Computed values

* intermetallic PtCuAl (No. 156): GGA-PBEsol formation energy -0.35 eV/atom